DFT results

uncovered (0001) face of ruthenium, surface Ru atom (bonded to 9 Ru, and to Cl and Hf of the adsorbate; level with the adsorbate-free surface's top heavy atom) beside intact adsorbed HfCl4, 0.99 nm⁻² coverage by PBEsol ΔSCF on r²SCAN+rVV10 geometries (remark: its lab check passed, but had no case like this) -> Ru 3d5/2 XPS peak position on a Fermi-referenced binding-energy scale calibrated with one measured line 279.78 eV, Ru 3d5/2 relative binding energy (substrate line set to zero) -0.21 eV
bare RuAl (110) substrate, surface Ru atom (bonded to H, 6 Al and 4 Ru; level with the adsorbate-free surface's top heavy atom; one of 2 alike) beside reacted AsH3 (split into AsH (on Al and Ru) and 2 × H (on Ru)), 1.00 nm⁻² coverage by PBEsol ΔSCF on r²SCAN+rVV10 geometries (remark: its lab check passed, but had no case like this; its calibration, in a metal, may not carry over; other products may be lower) -> Ru 3d5/2 XPS peak position on a Fermi-referenced binding-energy scale calibrated with one measured line 278.65 eV